Relaxed structures from a DFT study of interstitial K at the perfect 60° dislocation in Si (Fd-3m)

They can include metastable forms and reference structures, such as a clean host or a free molecule. Learned potentials proposed many of the starting structures, and made any amorphous part.

The defect in the dipole's cell (KSi576, charge +3), relaxed in r2SCAN:
577
Lattice="18.2425 -18.9558 -1.0481 21.6862 18.9558 0.6063 0 0 15.3992" pbc="T T T"
Si 23.778 -0.414 -0.157
Si 17.622 -2.761 -0.067
Si 25.891 0.471 -0.084
Si 19.829 -16.202 0.008
Si 22.113 -15.403 0.02
Si 20.045 -6.726 0.047
Si 22.257 -5.931 0.048
Si 15.469 -3.598 -0.001
Si 22.093 -3.566 -0.034
Si 24.302 -2.745 -0.006
Si 15.484 -15.436 0.058
Si 15.638 -13.084 0.131
Si 22.277 -13.034 0.07
Si 17.844 -12.254 0.084
Si 24.55 -12.272 0.111
Si 17.89 -9.893 0.104
Si 24.594 -9.878 0.108
Si 20.101 -9.09 0.079
Si 13.498 -6.834 0.14
Si 26.841 -6.655 0.125
Si 15.641 -5.95 0.079
Si 11.3 -3.173 0.136
Si 13.541 -9.152 0.169
Si 26.85 -9.08 0.169
Si 29.095 -5.769 0.192
Si 29.095 -3.316 0.152
Si 11.341 -9.883 0.34
Si 31.542 -2.64 0.348
Si 10.895 -0.925 0.326
Si 32.235 -0.334 0.426
Si 9.132 -6.139 0.476
Si 38.814 -0.428 0.511
Si 34.51 0.394 0.51
Si 6.917 -6.785 0.603
Si 9.148 -3.856 0.591
Si 34.951 2.728 0.723
Si 5.002 -2.743 0.755
Si 30.794 3.842 0.892
Si 33.026 6.768 0.875
Si 5.444 -0.408 0.965
Si 7.715 0.315 1.034
Si 1.159 0.41 0.971
Si 30.81 6.126 0.999
Si 8.404 2.623 1.132
Si 28.599 9.866 1.135
Si 29.043 0.924 1.236
Si 10.843 3.291 1.341
Si 10.842 5.743 1.296
Si 26.435 6.82 1.337
Si 13.091 9.054 1.318
Si 26.398 9.138 1.308
Si 24.308 13.067 1.346
Si 28.639 3.176 1.359
Si 17.675 5.911 1.434
Si 24.289 5.945 1.405
Si 13.096 6.63 1.361
Si 19.887 6.707 1.434
Si 19.838 9.071 1.401
Si 15.346 9.857 1.373
Si 22.048 9.877 1.375
Si 22.102 12.237 1.394
Si 15.396 12.251 1.37
Si 17.671 13.015 1.41
Si 24.471 15.419 1.42
Si 15.619 2.726 1.496
Si 17.829 3.545 1.518
Si 24.447 3.595 1.495
Si 17.846 15.383 1.463
Si 20.13 16.185 1.473
Si 22.299 2.746 1.552
Si 13.973 -0.452 1.67
Si 20.515 -0.417 1.735
Si 16.113 0.39 1.662
Si 27.177 -0.301 1.801
Si 22.687 0.402 1.755
Si 18.76 -15.402 1.941
Si 18.746 -3.57 1.876
Si 25.537 -3.504 1.947
Si 14.373 -2.802 1.916
Si 20.932 -2.763 1.869
Si 16.525 -16.24 1.964
Si 18.932 -13.041 2
Si 21.17 -12.24 1.994
Si 21.221 -9.872 2.004
Si 16.797 -9.1 2.032
Si 23.458 -9.083 2.022
Si 16.735 -6.746 2.007
Si 23.418 -6.704 1.985
Si 18.921 -5.931 1.963
Si 25.653 -5.889 2.025
Si 12.36 -3.907 2.044
Si 27.781 -2.617 2.01
Si 14.579 -12.264 2.062
Si 14.613 -9.927 2.092
Si 27.976 -9.923 2.112
Si 30.233 -6.626 2.139
Si 12.437 -6.188 2.116
Si 32.523 -5.887 2.241
Si 10.238 -9.162 2.301
Si 32.648 -3.502 2.278
Si 34.996 -2.767 2.343
Si 31.198 0.708 2.259
Si 10.231 -6.863 2.364
Si 35.513 -0.437 2.428
Si 37.78 0.377 2.446
Si 5.87 -5.962 2.548
Si 8.134 -2.946 2.547
Si 5.949 -3.637 2.652
Si 33.962 3.614 2.663
Si 10.849 -0.892 2.77
Si 31.76 2.937 2.755
Si 34.059 5.943 2.772
Si 2.206 -0.399 2.895
Si 4.489 0.406 2.933
Si 8.573 -0.663 2.957
Si 4.96 2.744 2.994
Si 29.715 6.83 2.972
Si 29.699 9.131 3.034
Si 7.304 3.467 3.059
Si 7.423 5.857 3.093
Si 27.546 6.061 3.248
Si 9.711 6.598 3.197
Si 11.965 9.897 3.222
Si 25.31 9.935 3.226
Si 12.148 2.627 3.321
Si 14.286 5.875 3.307
Si 16.521 6.689 3.346
Si 23.185 6.734 3.325
Si 16.484 9.069 3.308
Si 23.135 9.087 3.297
Si 18.723 9.855 3.325
Si 18.779 12.224 3.333
Si 25.35 12.261 3.26
Si 21.019 13.026 3.328
Si 25.554 2.799 3.43
Si 14.396 3.494 3.385
Si 27.637 3.741 3.379
Si 21.002 5.916 3.367
Si 21.204 15.387 3.389
Si 23.446 16.219 3.37
Si 12.692 0.31 3.5
Si 18.986 2.747 3.467
Si 21.17 3.557 3.456
Si 17.21 -0.423 3.631
Si 19.373 0.399 3.63
Si 23.91 -0.396 3.692
Si 26.074 0.488 3.707
Si 15.479 -3.602 3.844
Si 22.101 -3.558 3.813
Si 11.221 -2.992 3.849
Si 17.628 -2.766 3.789
Si 24.318 -2.743 3.84
Si 19.829 -16.198 3.856
Si 15.471 -15.435 3.894
Si 22.109 -15.396 3.868
Si 22.276 -13.029 3.918
Si 17.843 -12.255 3.931
Si 20.103 -9.088 3.927
Si 20.048 -6.722 3.893
Si 15.641 -5.956 3.935
Si 22.262 -5.926 3.895
Si 15.634 -13.08 3.969
Si 24.548 -12.267 3.957
Si 17.89 -9.893 3.952
Si 24.594 -9.875 3.955
Si 13.546 -9.183 4.048
Si 26.85 -9.078 4.016
Si 13.512 -6.874 4.045
Si 26.84 -6.654 3.97
Si 29.091 -5.769 4.032
Si 29.084 -3.319 3.984
Si 11.339 -9.906 4.195
Si 31.512 -2.647 4.182
Si 32.087 -0.317 4.187
Si 9.141 -6.093 4.314
Si 34.425 0.403 4.317
Si 6.926 -6.755 4.445
Si 9.14 -3.797 4.417
Si 38.825 -0.434 4.355
Si 5.027 -2.745 4.622
Si 34.93 2.729 4.554
Si 33.017 6.743 4.73
Si 1.147 0.415 4.81
Si 30.805 3.788 4.758
Si 5.545 -0.42 4.856
Si 30.803 6.085 4.859
Si 7.886 0.294 4.973
Si 8.437 2.629 4.993
Si 28.601 9.894 4.979
Si 10.849 5.749 5.15
Si 26.422 6.864 5.136
Si 26.394 9.173 5.132
Si 10.858 3.3 5.2
Si 24.291 5.949 5.244
Si 13.099 6.634 5.211
Si 13.091 9.058 5.165
Si 15.347 9.855 5.224
Si 22.049 9.878 5.229
Si 15.399 12.247 5.219
Si 22.103 12.239 5.248
Si 24.314 13.063 5.209
Si 15.607 2.725 5.344
Si 28.719 2.994 5.32
Si 24.442 3.596 5.334
Si 17.671 5.908 5.286
Si 19.885 6.705 5.288
Si 19.837 9.071 5.253
Si 17.672 13.01 5.259
Si 17.847 15.376 5.307
Si 24.486 15.418 5.284
Si 20.129 16.181 5.319
Si 22.296 2.752 5.393
Si 17.824 3.54 5.37
Si 13.838 -0.5 5.495
Si 16.005 0.377 5.499
Si 20.539 -0.416 5.561
Si 22.704 0.408 5.557
Si 18.751 -3.573 5.728
Si 20.936 -2.763 5.715
Si 27.239 -0.33 5.677
Si 16.516 -16.235 5.804
Si 18.756 -15.404 5.789
Si 18.93 -13.043 5.849
Si 21.169 -12.243 5.845
Si 23.414 -6.708 5.834
Si 18.929 -5.932 5.813
Si 12.287 -3.739 5.806
Si 25.534 -3.515 5.796
Si 14.375 -2.807 5.755
Si 14.596 -12.277 5.917
Si 21.218 -9.874 5.854
Si 16.803 -9.098 5.883
Si 23.457 -9.088 5.871
Si 16.745 -6.742 5.857
Si 12.388 -6.062 5.931
Si 25.65 -5.897 5.874
Si 27.783 -2.648 5.857
Si 14.63 -9.951 5.951
Si 27.976 -9.919 5.96
Si 30.233 -6.621 5.982
Si 10.242 -9.144 6.14
Si 32.523 -5.879 6.084
Si 32.65 -3.49 6.112
Si 10.223 -6.843 6.204
Si 34.999 -2.762 6.182
Si 35.499 -0.429 6.228
Si 31.382 0.656 6.181
Si 37.776 0.381 6.273
Si 29.098 0.879 6.348
Si 5.887 -5.958 6.405
Si 8.194 -2.946 6.422
Si 5.992 -3.629 6.517
Si 34.004 3.622 6.522
Si 31.817 2.936 6.622
Si 34.076 5.948 6.626
Si 2.181 -0.394 6.725
Si 4.447 0.418 6.742
Si 4.957 2.75 6.835
Si 29.708 6.853 6.807
Si 8.774 -0.721 6.914
Si 7.303 3.482 6.899
Si 7.421 5.868 6.937
Si 29.702 9.151 6.873
Si 9.71 6.605 7.045
Si 27.579 3.894 7.135
Si 27.503 6.176 7.06
Si 23.142 9.085 7.148
Si 11.965 9.902 7.069
Si 25.327 9.911 7.089
Si 25.367 12.248 7.118
Si 12.151 2.596 7.18
Si 14.392 3.484 7.239
Si 14.282 5.868 7.158
Si 21.011 5.914 7.218
Si 16.517 6.684 7.197
Si 23.196 6.731 7.174
Si 16.482 9.064 7.158
Si 18.719 9.854 7.176
Si 18.776 12.222 7.184
Si 21.014 13.025 7.179
Si 21.195 15.385 7.236
Si 23.431 16.224 7.213
Si 18.991 2.746 7.315
Si 25.556 2.81 7.259
Si 21.177 3.553 7.306
Si 17.213 -0.418 7.445
Si 12.753 0.284 7.423
Si 23.809 -0.408 7.522
Si 19.391 0.398 7.456
Si 25.94 0.46 7.48
Si 17.622 -2.76 7.633
Si 19.829 -16.201 7.706
Si 22.112 -15.403 7.719
Si 20.046 -6.724 7.746
Si 22.258 -5.93 7.745
Si 15.469 -3.597 7.699
Si 22.093 -3.564 7.661
Si 24.302 -2.744 7.679
Si 15.49 -15.433 7.754
Si 15.642 -13.081 7.829
Si 22.277 -13.034 7.769
Si 17.847 -12.252 7.783
Si 24.55 -12.272 7.81
Si 17.892 -9.892 7.803
Si 24.594 -9.877 7.806
Si 20.103 -9.089 7.778
Si 13.499 -6.834 7.84
Si 26.842 -6.655 7.819
Si 15.642 -5.95 7.779
Si 29.097 -3.318 7.83
Si 11.3 -3.173 7.837
Si 13.542 -9.151 7.868
Si 26.851 -9.08 7.866
Si 29.097 -5.77 7.882
Si 11.342 -9.882 8.039
Si 31.549 -2.645 8.038
Si 10.894 -0.925 8.027
Si 32.289 -0.35 8.062
Si 9.132 -6.14 8.176
Si 38.812 -0.428 8.204
Si 34.548 0.393 8.189
Si 6.917 -6.785 8.304
Si 9.148 -3.856 8.292
Si 34.96 2.732 8.414
Si 5.002 -2.743 8.455
Si 30.794 3.851 8.575
Si 33.028 6.769 8.571
Si 5.443 -0.408 8.665
Si 7.714 0.315 8.735
Si 1.157 0.41 8.668
Si 30.809 6.134 8.693
Si 29.076 0.918 8.764
Si 8.403 2.623 8.832
Si 28.599 9.866 8.836
Si 28.645 3.154 9.037
Si 10.843 3.292 9.04
Si 10.842 5.744 8.995
Si 26.439 6.813 9.038
Si 13.09 9.055 9.012
Si 26.4 9.133 9.01
Si 24.307 13.068 9.047
Si 17.675 5.911 9.134
Si 24.293 5.938 9.1
Si 13.095 6.631 9.059
Si 19.887 6.707 9.134
Si 19.838 9.071 9.101
Si 15.346 9.855 9.072
Si 22.049 9.877 9.076
Si 15.397 12.249 9.065
Si 22.101 12.237 9.095
Si 17.671 13.015 9.109
Si 24.47 15.42 9.121
Si 15.62 2.726 9.196
Si 22.303 2.746 9.247
Si 17.829 3.545 9.218
Si 24.454 3.585 9.181
Si 17.847 15.383 9.155
Si 20.13 16.186 9.17
Si 13.973 -0.453 9.371
Si 20.529 -0.416 9.427
Si 27.154 -0.287 9.406
Si 16.113 0.389 9.362
Si 22.706 0.403 9.437
Si 18.762 -15.402 9.64
Si 18.748 -3.569 9.574
Si 25.515 -3.514 9.638
Si 14.373 -2.803 9.616
Si 20.934 -2.763 9.566
Si 16.526 -16.238 9.663
Si 18.933 -13.04 9.699
Si 21.17 -12.241 9.694
Si 21.219 -9.873 9.703
Si 16.8 -9.097 9.732
Si 23.457 -9.087 9.72
Si 16.737 -6.744 9.706
Si 23.414 -6.707 9.683
Si 18.923 -5.93 9.662
Si 25.649 -5.897 9.72
Si 12.36 -3.908 9.744
Si 27.755 -2.646 9.675
Si 14.586 -12.257 9.761
Si 14.616 -9.922 9.791
Si 27.974 -9.925 9.81
Si 30.236 -6.633 9.828
Si 12.436 -6.19 9.816
Si 32.526 -5.893 9.938
Si 31.319 0.763 9.853
Si 10.238 -9.166 10
Si 32.662 -3.508 9.964
Si 35.005 -2.768 10.04
Si 10.231 -6.866 10.064
Si 35.524 -0.438 10.121
Si 37.788 0.378 10.145
Si 5.87 -5.963 10.249
Si 8.133 -2.946 10.247
Si 5.948 -3.638 10.353
Si 31.776 2.977 10.445
Si 33.983 3.628 10.357
Si 10.849 -0.893 10.472
Si 34.067 5.955 10.47
Si 2.201 -0.397 10.596
Si 4.486 0.406 10.633
Si 8.572 -0.664 10.657
Si 4.959 2.744 10.693
Si 29.716 6.823 10.67
Si 29.698 9.126 10.735
Si 7.303 3.466 10.758
Si 7.422 5.857 10.792
Si 27.552 6.036 10.944
Si 9.71 6.597 10.897
Si 11.965 9.892 10.919
Si 25.311 9.932 10.926
Si 12.148 2.627 11.021
Si 14.286 5.876 11.005
Si 16.52 6.689 11.045
Si 23.189 6.727 11.022
Si 16.484 9.069 11.007
Si 23.137 9.082 10.996
Si 18.722 9.856 11.025
Si 18.779 12.225 11.033
Si 25.35 12.259 10.96
Si 21.019 13.027 11.028
Si 25.548 2.794 11.126
Si 14.396 3.494 11.084
Si 27.644 3.706 11.072
Si 21.004 5.915 11.066
Si 21.202 15.388 11.088
Si 23.444 16.221 11.07
Si 12.692 0.31 11.2
Si 18.988 2.746 11.165
Si 21.173 3.555 11.153
Si 17.216 -0.423 11.329
Si 19.382 0.398 11.325
Si 23.904 -0.403 11.385
Si 26.064 0.484 11.399
Si 15.48 -3.603 11.544
Si 22.097 -3.561 11.513
Si 11.221 -2.993 11.549
Si 17.63 -2.766 11.489
Si 24.313 -2.748 11.539
Si 19.827 -16.199 11.557
Si 15.48 -15.428 11.596
Si 22.107 -15.397 11.568
Si 22.273 -13.031 11.618
Si 17.846 -12.253 11.632
Si 20.103 -9.088 11.627
Si 20.047 -6.722 11.593
Si 15.64 -5.957 11.634
Si 22.261 -5.928 11.594
K 29.217 -0.401 11.553
Si 15.637 -13.074 11.67
Si 24.546 -12.271 11.657
Si 17.891 -9.891 11.651
Si 24.589 -9.881 11.655
Si 13.544 -9.186 11.748
Si 26.845 -9.09 11.716
Si 13.511 -6.876 11.745
Si 26.822 -6.67 11.671
Si 29.085 -5.829 11.738
Si 29.055 -3.41 11.692
Si 11.337 -9.91 11.895
Si 31.554 -2.662 11.879
Si 32.17 -0.285 11.874
Si 9.14 -6.095 12.013
Si 34.479 0.423 12.028
Si 6.926 -6.759 12.145
Si 9.14 -3.798 12.116
Si 38.818 -0.433 12.062
Si 5.026 -2.744 12.321
Si 34.939 2.75 12.259
Si 33.015 6.737 12.431
Si 1.143 0.415 12.513
Si 30.796 3.772 12.465
Si 5.544 -0.42 12.556
Si 30.8 6.073 12.559
Si 7.885 0.294 12.673
Si 8.437 2.629 12.692
Si 28.602 9.889 12.68
Si 10.848 5.748 12.85
Si 26.427 6.85 12.831
Si 26.397 9.163 12.828
Si 10.858 3.3 12.899
Si 24.294 5.943 12.944
Si 13.099 6.634 12.911
Si 13.091 9.057 12.865
Si 15.347 9.855 12.924
Si 22.049 9.877 12.927
Si 15.399 12.247 12.92
Si 22.103 12.238 12.947
Si 24.313 13.064 12.907
Si 15.608 2.725 13.043
Si 28.711 2.971 13.04
Si 24.442 3.588 13.038
Si 17.672 5.907 12.985
Si 19.885 6.704 12.986
Si 19.837 9.07 12.952
Si 17.672 13.011 12.96
Si 17.848 15.376 13.01
Si 24.485 15.419 12.983
Si 20.129 16.182 13.02
Si 22.294 2.75 13.093
Si 17.825 3.539 13.068
Si 13.841 -0.5 13.193
Si 16.009 0.377 13.197
Si 20.542 -0.417 13.26
Si 22.707 0.408 13.259
Si 18.751 -3.573 13.428
Si 20.937 -2.764 13.417
Si 16.515 -16.234 13.509
Si 18.756 -15.405 13.491
Si 21.168 -12.244 13.546
Si 23.41 -6.711 13.536
Si 18.929 -5.933 13.513
Si 12.287 -3.74 13.505
Si 25.518 -3.52 13.501
Si 14.375 -2.808 13.454
Si 27.134 -0.313 13.521
Si 18.929 -13.043 13.55
Si 14.593 -12.28 13.618
Si 21.217 -9.875 13.555
Si 16.802 -9.099 13.583
Si 23.455 -9.09 13.572
Si 16.744 -6.744 13.557
Si 12.388 -6.063 13.631
Si 25.645 -5.902 13.579
Si 27.763 -2.657 13.588
Si 14.629 -9.953 13.652
Si 27.975 -9.921 13.662
Si 30.236 -6.63 13.698
Si 10.241 -9.147 13.84
Si 32.524 -5.879 13.786
Si 32.658 -3.487 13.83
Si 10.222 -6.845 13.903
Si 35.004 -2.762 13.887
Si 31.353 0.646 13.91
Si 35.492 -0.428 13.957
Si 37.772 0.382 13.984
Si 5.887 -5.958 14.103
Si 8.194 -2.946 14.121
Si 5.992 -3.629 14.216
Si 29.052 0.898 14.23
Si 33.995 3.617 14.23
Si 31.806 2.927 14.332
Si 34.072 5.944 14.328
Si 2.18 -0.394 14.426
Si 4.446 0.418 14.442
Si 4.957 2.749 14.535
Si 29.708 6.844 14.51
Si 8.775 -0.721 14.613
Si 7.302 3.481 14.599
Si 7.42 5.867 14.638
Si 29.702 9.144 14.573
Si 9.71 6.603 14.746
Si 27.569 3.888 14.848
Si 27.502 6.171 14.762
Si 23.142 9.084 14.846
Si 11.966 9.894 14.774
Si 25.328 9.909 14.783
Si 25.368 12.246 14.814
Si 12.151 2.596 14.879
Si 14.393 3.484 14.938
Si 14.283 5.869 14.858
Si 21.011 5.914 14.917
Si 16.517 6.684 14.896
Si 23.196 6.73 14.873
Si 16.482 9.064 14.858
Si 18.72 9.853 14.875
Si 18.776 12.221 14.884
Si 21.014 13.024 14.878
Si 21.194 15.385 14.937
Si 23.43 16.224 14.913
Si 18.99 2.746 15.015
Si 25.543 2.812 14.977
Si 21.176 3.553 15.007
Si 17.213 -0.419 15.144
Si 12.754 0.284 15.121
Si 19.391 0.398 15.156
